Simulation summary

Hg₂CdZnS₄ [I-42m], (Cd_Hg + Hg_Cd) defect complex, charge: 0 by DFT (r2SCAN) => formation energy of a close antisite pair -0.01 eV
Ta₃Zn₂N [P4₁32], (Ta_Zn + Zn_Ta) defect complex, charge: 0 by DFT (r2SCAN) => formation energy of a close antisite pair 3.11 eV